Computed values

At the rev-vdW-DF2 level, the Al-terminated θ-CuAl₂(001) surface with one Al atom at 2.3 Å depth replaced by Hf (remark: this method missed its lab check on pure metals) shows a substitution energy (Hf taken from solid Hf, Al returned to solid Al) of -0.15 eV and a segregation energy (from the like site 4.7 Å deep, negative if this site is favored) of 0.17 eV.
According to RPBE ΔSCF on r2SCAN+rVV10 geometries, an O atom (bonded to C, and to Si and Ti of the surface) of intact adsorbed CoCp(CO)2 on bare C54-TiSi2(001) (coverage 0.64 per nm²) (remark: its lab check passed, but had no case like this; the thin slab distorts; the surface is metastable, as it has a lower form; at best metastable, as a reacted form is lower; a bond of the surface opens) has a core-level O 1s binding energy (from the Fermi level, calibrated to one measured line) of 531.62 eV.
According to r2SCAN, a Zn atom (with a share of the trapped electrons; neighbours O at 1.97, 2.05 and 2.07 Å; nearest metal Zn at 2.50 Å; 1.58 Å from the defect) at an O vacancy holding one H (charge -1; as H on metal; the missing O was bonded to 4 Zn; nearest metals Zn at 1.1 Å, Zn at 1.6 Å, Zn at 2.2 Å, Zn at 3.2 Å and Zn at 3.3 Å) in amorphous In-Ga-Zn oxide (In:Ga:Zn = 1:1:4) (remark: a learned potential made the glass; metals trap two of the electrons, and in HSE06 such forms are almost never as stable as charge +1; includes a lasting rearrangement of the glass) has a gain of s electrons in the atom's sphere (relative to the same atom without the defect) of 0.04.
At the RPBE//r2SCAN+rVV10 level, the reaction Ni* + 2 Cl* + pyridine(g) → NiCl2(py)(g) (py = pyridine) at the added Ni atom (originally bonded to 4 Cl) on NiCl2(10-14) with one added NiCl2 unit (1.44 nm² cell) (remark: not checked against measurements; its electronic state is in doubt) shows an overall reaction energy per atom removed of -0.65 eV.
According to scalar-relativistic PBE0, an isolated pair of neutral Al and La atoms (lowest electronic state found, spin-unrestricted) (remark: unlike r2SCAN's) has a net number of unpaired spins (0.25 Å apart) of 4.
According to transition-state theory on r2SCAN+rVV10, the reaction P-O + HF → P-F + H-O of one molecule with one P-O bond in borophosphosilicate glass with a 3:2:14 molar ratio of boron to phosphorus to silicon (model composition Si₂₈B₆P₄O₇₅) (attack on P in one PO4 unit, breaking a representative 1.57 Å bond to the O that bridges 1 P and 1 Si at 134°) (remark: not checked against measurements; the glass is a bond-switching model; other bonds change too; the highest of 2 saddles; the H passes by way of another atom; a higher saddle may lie on the way; no tunnelling or back reaction) has a log10 of the prefactor in s⁻¹ (including the zero-point term, 25 °C) of 12.6, a log10 of the rate constant in s⁻¹ (once the molecule is beside the bond, 400 °C) of 1.1, a log10 of the rate per bond in s⁻¹ (in equilibrium with the gas at 1 bar, 400 °C) of -1.6, a log10 of the prefactor in s⁻¹ (including the zero-point term, 400 °C) of 12.4, a log10 of the rate constant in s⁻¹ (once the molecule is beside the bond, 900 °C) of 5.9 and a log10 of the rate per bond in s⁻¹ (in equilibrium with the gas at 1 bar, 900 °C) of 1.3.
At the HSE06 level, interstitial H near the interface of Al2O3 on GaN(0001) (2.0 Å into the amorphous Al2O3 from interface 2, the N face, (000-1), of GaN against Al2O3, bonded to 1 O at charge +1, bonded to 2 Al at charge -1) (remark: one site in one model) shows a net spin moment (charge state +1) of 0.00 μB, a length of the H atom's shortest bond, to O (charge state +1) of 0.988 Å and an intrinsic atomic orbital (IAO) charge of the H atom (charge state +1) of 0.37 e.
At the optB88-vdW//rev-vdW-DF2 level, the reaction CCCC* → CCC* + C* on Mo(321) (remark: not checked against measurements) shows a reaction energy (each species adsorbed separately) of -0.28 eV.